Calculated properties

transition-state theory on rev-vdW-DF2//r2SCAN+rVV10 predicts that the reaction [C6H6N]* + HfCp(OMe)3 → OMe* + [C6H6N]Hf(C5H5)(OMe)2 (HfCp(OMe)3 = (cyclopentadienyl)trimethoxohafnium) at a full inhibitor layer of aniline (bound by aniline + OH* → C6H6N* + H2O; 4.2 per nm²), less one molecule per cell, on a-HfO2 with a surface OH coverage of 6.7 per nm² (1.19 nm² supercell, gas pressure 10 Pa) (remark: not checked against measurements; from a constrained structure, not a true saddle; one patch of a glass that a learned potential made; the products lie above the transition state; with estimated vibrations) has a common logarithm of the forward reaction rate coefficient (per second, from the adsorbed state) at 250 °C of -4.6.

transition-state theory on rev-vdW-DF2//r2SCAN+rVV10 gives Mo(CO)6 adsorbed on a full inhibitor layer of 1,2,4-triazole (bound by triazole → C2H2N3* + ½ H2; 5.6 per nm²), less one molecule per cell, on clean TiN(100) (supercell area of 1.78 nm²) (remark: not checked against measurements; with estimated vibrations) a k_B T² d ln k_des/dT for molecular desorption at 250 °C of 0.55 eV, a log10 of the rate constant for non-dissociative desorption in s⁻¹ at 150 °C of 9.8, a log10 of the rate constant for non-dissociative desorption in s⁻¹ at 250 °C of 11.1 and a log10 of the rate constant for non-dissociative desorption in s⁻¹ at 350 °C of 12.0.